Computed values

Task: estimate the r2SCAN+rVV10 result for a substitutional Pt impurity at the Fe site (next to 12 Ni) in MnFe3Ni8 in F222, orthorhombic (1 in 9) (remark: doubtful: it includes the strain energy of another functional's geometry).
Answer: substitutional energy 0.03 eV

Task: estimate the PBEsol result for a substitutional vanadium impurity at the Hf site in HfAg3S4 in P-43m, cubic (1 in 4).
Answer: substitutional energy 0.65 eV

Task: estimate the HSE06 result for Au substituting for In in InN in F-43m (1 in 27) (remark: doubtful).
Answer: substitutional energy 5.12 eV

Q: What does r²SCAN give for a substitutional Ru impurity at the Ti site in anatase TiO2 (1 in 10)?
A: The substitutional energy is 7.49 eV.

Q: What does HSE06 give for Hf substituting for Y in Y2Pt3CuGa4 in C222 (1 in 6)?
A: The substitutional energy is 1.52 eV.

Q: What does BLYP give for a substitutional La impurity at the Ca site in Sr2Ca6Ir in Fm-3m, cubic (1 in 24) (remark: doubtful: it includes the strain energy of another functional's geometry)?
A: The substitutional energy is -0.07 eV.

Q: What does r²SCAN give for a substitutional Mn impurity at the Ir site in Y2IrSi2 in C2/m, monoclinic (1 in 6) (remark: doubtful: a missing or small moment may come from starting with too little spin, or none)?
A: The substitutional energy is 2.04 eV.

Q: What does optB88-vdW give for a substitutional I impurity at the Te site (site 3 of 4) in Cd5ZnS2Te4 in P1, triclinic (1 in 8) (remark: doubtful: it includes the strain energy of another functional's geometry)?
A: The substitutional energy is 0.19 eV.

Q: What does HSE06 give for Zn substituting for Ga in Pt4GaSi in P4/mmm (1 in 4)?
A: The substitutional energy is 0.77 eV.

Q: What does rMS-RPBEl give for Nb substituting for Ta (next to 8 Ta) in Ta7Mo in C2/m (1 in 28) (remark: doubtful: it includes the strain energy of another functional's geometry)?
A: The substitutional energy is 0.00 eV.

Task: estimate the PET-MAD-S 1.6 (machine-learned potential) result for a substitutional Al impurity at the In site (site 1 of 2) in Cu2HgIn2S5 in P1, triclinic (1 in 8).
Answer: substitutional energy -1.21 eV

Task: estimate the PET-OMat-S+D3(BJ) (machine-learned potential) result for a substitutional Sb impurity at the Hf site (4-fold site) in HfZrS3Te in P2/m, monoclinic (1 in 4).
Answer: substitutional energy 3.89 eV